{"compound": "α-aluminum(III) oxide", "system": "Zr(Al), charge 0, spin 1/2, about C1 symmetry, nucleus: Al with 6 O at 1.84 to 1.97 Å, 3.57 Å from the atom with the most spin", "method": "DFT-HSE06", "remark": "the isotropic part lacks core polarization", "²⁷Al isotropic hyperfine coupling constant [MHz]": 4.67, "b(²⁷Al) = (A∥ − A_iso)/2 [MHz]": 0.57}
{"compound": "wurtzite AlN", "space_group": "P63mc", "system": "Al on N's site, charge 0, spin 1, about C3v symmetry, nucleus: Al with 3 N at 1.90 Å and 1 Al at 2.29 Å, 2.29 Å from the atom with the most spin", "method": "PBEsol on HSE06 geometries", "remark": "the isotropic part lacks core polarization", "²⁷Al isotropic hyperfine coupling constant [MHz]": -15.9, "b(²⁷Al) = (A∥ − A_iso)/2 [MHz]": -0.59}